Pd3S2 [R32], (10-14) slab; r2SCAN; surface energy: 0.62 J/m²